We ran r2SCAN+rVV10 on InTl$_{4}$As$_{3}$ (space group #1) (spin-restricted) and found that its shear modulus is 8.8 GPa and its Young's modulus is 24.2 GPa.
We ran r2SCAN on Ru$_{3}$Mo$_{3}$H$_{4}$ (space group #156) and found that its shear modulus is 162 GPa and its Young's modulus is 411 GPa.
We ran r2SCAN on LiAlC$_{2}$O$_{6}$ (space group #163) and found that its shear modulus is 46 GPa and its Young's modulus is 118 GPa.
When PtSi$_{2}$O$_{6}$ (space group #2) is calculated with r2SCAN+rVV10, the shear modulus is 26.9 GPa and the Young's modulus is 72.6 GPa.